Simulation summary

* rock-salt LiH: LAK E_f -0.47 eV per atom; vs experiment: formation enthalpy = -21.7 kcal/mol, or -0.471 eV/atom (298 K, second-law value, Knudsen effusion mass spectrometry)
* triphylite (LiFePO4): DFT-PBEsol E_f -1.97 eV per atom; vs experiment: formation enthalpy = -1616 kJ/mol (triphylite, 298 K)
* RuSe2 (Pa-3): r2SCAN-L E_f -0.47 eV per atom; vs experiment: formation enthalpy = -38.6 kcal/mol (298 K)
* Na2SiO3 (Cmc21): BEEF-vdW E_f -2.39 eV per atom; vs experiment: formation enthalpy = -1561.4 kJ/mol (single crystal, 298.15 K, solution calorimetry)
* chernovite (YAsO4): DFT (r2SCAN) E_f -2.61 eV per atom
* chalcopyrite ZnSiP2 (I-42d): vdW-DF3-opt2 E_f -0.33 eV per atom; vs experiment: formation enthalpy = -123.9 kJ/mol
* beta-CdTeO3: HSE06+D3 E_f -1.13 eV per atom; vs experiment: CdTeO3 (amorphous): formation enthalpy = -618 kJ/mol
* MnSn2 (I4/mcm): PBE0 E_f 0.04 eV per atom; vs experiment: formation enthalpy = -27.4 kJ/mol (tetragonal, 298 K)
* orthorhombic TbMnO3: MS2 E_f -2.84 eV per atom
* FeB-type MnB (Pnma): DFT (LDA) E_f -0.47 eV per atom; vs experiment: formation enthalpy = -75.3 kJ/mol (298 K)
* NbRh3 (Pm-3m): DFT-PBE E_f -0.53 eV per atom
* K2ZnSn2Se6 (P4/ncc): DFT (LDA) E_f -0.69 eV per atom